Crystal  Symmetry  Case  Theory  Remark  Result
Ca-Pd-Ni-Ga compound CaPd2NiGa4  R-3m, #166  (10-10) surface plane, thickness t = 3.6 Å  PBEsol  -  WF 4.1 eV
PtGaSi  -  (101) film, about 10 Å thick (on the ordered crystal's own axes), with Al for the outermost Ga  HSE06  doubtful  density of states within about 0.2 eV of the Fermi energy 0.395 states/eV per atom